Computed values

Q: What does GGA-PBE give for CuAu₃ (space group #221) (remark: doubtful)?
A: The density of states within about 0.2 eV of the Fermi energy is 0.267 states/eV per atom.

Q: What does PW91 give for manganese gallium nitride (Mn₃GaN) (space group #221)?
A: The density of states within about 0.2 eV of the Fermi energy is 0.655 states/eV per atom, the spin polarization P close to the Fermi level is -28.70 % and the maximum spin magnetic moment on a single atom is 0.923 Bohr magnetons.
Experiment gives it an ordered moment of 2.34 μB (cubic, for Mn, 4.2 K).

Task: estimate the GGA-PBEsol result for manganese nickel nitride (Mn₃NiN) (space group #221) (under uniaxial strain of -1.5% in the [001] direction) (remark: doubtful).
Answer: density of states within about 0.2 eV of the Fermi energy 1.079 states/eV per atom

Task: estimate the GGA-PBE result for SnGe5Si2 (space group Cm).
Answer: density of states within about 0.2 eV of the Fermi energy 0.018 states/eV per atom

Task: estimate the PW91 result for Ag₅CuGe₂ (space group #25).
Answer: density of states within about 0.2 eV of the Fermi energy 0.274 states/eV per atom

Q: What does GGA-PBEsol give for Ti₃Ni₃Al₂ (space group #6) (+2% uniaxial deformation along [001], cell otherwise fixed)?
A: The density of states within about 0.2 eV of the Fermi energy is 0.894 states/eV per atom, the E_strain is 4.211 meV atom⁻¹ and the σ_uniaxial (tensile > 0) is 4.872 GPa.

Task: estimate the PW91 result for Ba2Pd4PAs3 (space group P4mm) (remark: doubtful).
Answer: density of states within about 0.2 eV of the Fermi energy 0.383 states/eV per atom

Q: What does LDA give for manganese sulfide (MnS) (space group #194) (at 20 GPa)?
A: The density of states within about 0.2 eV of the Fermi energy is 0.388 states/eV per atom, the average band velocity magnitude at E_F is 2.776 10⁵ m/s and the maximum spin magnetic moment on a single atom is 2.547 Bohr magnetons.
When MnS (α, Fm-3m) at ambient pressure is measured, the ordered moment is 5 μB (for Mn, 4.2 K).

Q: What does GGA-PBEsol give for HfTi₃N₄ (space group #65) (biaxially strained by -1% in the (001) plane)?
A: The density of states within about 0.2 eV of the Fermi energy is 0.404 states/eV per atom, the E_strain is 3.887 meV atom⁻¹ and the mean in-plane normal stress in the tension-positive convention is -6.136 GPa.

Q: What does GGA-PBE give for zinc-blende SnGe (under uniaxial strain of -1% in the [111] direction)?
A: The density of states within about 0.2 eV of the Fermi energy is 0.057 states/eV per atom, the E_strain is 0.740 meV atom⁻¹ and the σ_uniaxial (tensile > 0) is -0.782 GPa.

Q: What does GGA-PBE give for Fe2Co3Au3 (space group Pmmm) (at 16 GPa)?
A: The density of states within about 0.2 eV of the Fermi energy is 0.784 states/eV per atom, the spin polarization P close to the Fermi level is -63.12 % and the maximum spin magnetic moment on a single atom is 2.921 Bohr magnetons.

Task: estimate the PBE+D3(BJ) result for SnNbS₄ (space group #156).
Answer: density of states within about 0.2 eV of the Fermi energy 0.376 states/eV per atom

Q: What does GGA-PBEsol give for an ultrathin sheet of Fe₂S₂Se (remark: not the ground state)?
A: The density of states within about 0.2 eV of the Fermi energy is 1.175 states/eV per atom, the spin polarization P close to the Fermi level is -0.10 % and the maximum spin magnetic moment on a single atom is 0.642 Bohr magnetons.

Task: estimate the GGA-PBE result for HfZr2Nb2N5 (space group R3m) (at 12 GPa).
Answer: density of states within about 0.2 eV of the Fermi energy 0.345 states/eV per atom

Q: What does r2SCAN+D4+SOC give for Ga2NAs (space group R3m)?
A: The density of states within about 0.2 eV of the Fermi energy is 0.111 states/eV per atom.

Task: estimate the GGA-PBEsol result for In₂GaSb₃ (space group #156) (biaxially strained by +3% in the (0001) plane) (remark: doubtful).
Answer: density of states within about 0.2 eV of the Fermi energy 0.051 states/eV per atom and E_strain 15.50 meV atom⁻¹

Task: estimate the PW91 result for Tl3Al (space group P-6m2) (at 0.5 GPa) (remark: doubtful).
Answer: density of states within about 0.2 eV of the Fermi energy 0.344 states/eV per atom

Task: estimate the GGA-PBE result for Ti2IrPdSi4 (space group Pm) (-0.75% uniaxial strain along [010]).
Answer: density of states within about 0.2 eV of the Fermi energy 0.564 states/eV per atom, E_strain 0.299 meV atom⁻¹ and σ_uniaxial (tensile > 0) -0.783 GPa

Task: estimate the GGA-PBEsol result for SrNi2As2 (space group I4/mmm) (+2% biaxial strain in the (001) plane).
Answer: density of states within about 0.2 eV of the Fermi energy 0.564 states/eV per atom

Task: estimate the GGA-PBEsol result for TaSiCSn (space group #25) (at 10 GPa).
Answer: density of states within about 0.2 eV of the Fermi energy 0.491 states/eV per atom and average band velocity magnitude at E_F 4.332 10⁵ m/s

Q: What does r²SCAN give for TaRuRhCo (space group #47) (at 7.5 GPa)?
A: The density of states within about 0.2 eV of the Fermi energy is 0.804 states/eV per atom and the average band velocity magnitude at E_F is 4.111 10⁵ m/s.

Q: What does GGA-PBE give for Ti4ZnGeC2 (space group P-6m2) (+2% biaxial strain in the (10-10) plane)?
A: The density of states within about 0.2 eV of the Fermi energy is 0.500 states/eV per atom, the E_strain is 9.307 meV atom⁻¹ and the mean in-plane normal stress in the tension-positive convention is 5.474 GPa.

Q: What does GGA-PBEsol give for Ti3NiSi4 (space group Pm) (+1.5% biaxial strain in the (001) plane)?
A: The density of states within about 0.2 eV of the Fermi energy is 0.492 states/eV per atom, the E_strain is 2.428 meV atom⁻¹ and the mean in-plane normal stress in the tension-positive convention is 1.822 GPa.

Task: estimate the AM05 result for MoPt₅ (space group #8).
Answer: density of states within about 0.2 eV of the Fermi energy 0.977 states/eV per atom